| Compound | Symmetry | Case | Functional | Defect formation energy [eV] |
|---|---|---|---|---|
| Nb₃W₅ | Im3̄m | neutral vacancy on the Nb sublattice, 32-atom supercell, Nb-rich conditions | GGA-PBEsol | 5.0 |